Simulation summary

a-SiO2 with an OH site density of 4.1 sites/nm², reaction O-H* + HfCpCl3 → O-Hf(C5H5)Cl2* + HCl (HfCpCl3 = trichloro(cyclopentadienyl)hafnium) at a full inhibitor layer of acetic acid (bound by AcOH + OH* → C2H3O2* + H2O; 3.4 per nm²), surface cell area 1.45 nm² by r2SCAN+rVV10 (remark: an unconfirmed saddle; one patch of a glass that a learned potential made; the slab has a lower form) → reacting H-Cl distance at the transition state 1.31 Å, reacting Hf-O distance at the transition state 2.17 Å, reacting O-H distance at the transition state 2.01 Å, reacting Hf-Cl distance at the transition state 2.80 Å
a-TiO2 with an OH site density of 4.1 sites/nm², reaction O-H* + MoO2Cl2 → O-MoO2Cl* + HCl at a full inhibitor layer of bis(dimethylamino)dimethylsilane (bound by SiMe2(NMe2)2 + H* → SiC4H12N* + C2H7N; 2.0 per nm²), less one molecule per cell,, surface cell area 1.46 nm² by r2SCAN+rVV10 (remark: one patch of a glass that a learned potential made) → reacting H-Cl distance at the transition state 1.55 Å, reacting Mo-O distance at the transition state 1.97 Å, reacting O-H distance at the transition state 1.20 Å, reacting Mo-Cl distance at the transition state 2.91 Å
a-Al2O3 with an OH site density of 7.2 sites/nm², reaction O-H* + MoCl5 → O-MoCl4* + HCl at a full inhibitor layer of methanethiol (bound by MeSH + OH* → CH3S* + H2O; 4.5 per nm²), less one molecule per cell,, surface cell area 1.11 nm² by r2SCAN+rVV10 (remark: an unconfirmed saddle; one patch of a glass that a learned potential made; the slab has a lower form) → reacting H-Cl distance at the transition state 1.48 Å, reacting Mo-O distance at the transition state 1.92 Å, reacting O-H distance at the transition state 1.29 Å, reacting Mo-Cl distance at the transition state 2.90 Å
a-Ta2O5 with an OH site density of 4.7 sites/nm², reaction [C6H5N]H* + HfCl4 → [C6H5N]HfCl3* + HCl at a full inhibitor layer of aniline (bound by aniline + OH* → C6H6N* + H2O; 3.9 per nm²), surface cell area 1.27 nm² by r2SCAN+rVV10 (remark: one patch of a glass that a learned potential made; the slab has a lower form) → reacting H-Cl distance at the transition state 1.33 Å, reacting Hf-N distance at the transition state 2.10 Å, reacting N-H distance at the transition state 1.96 Å, reacting Hf-Cl distance at the transition state 2.71 Å